Calculated properties

Task: estimate the PET-OMAD-S+D3(BJ) (machine-learned potential) result for Li2HgSnS3Te (Cm).
Answer: Debye temperature ΘD from the average sound velocity 195.0 K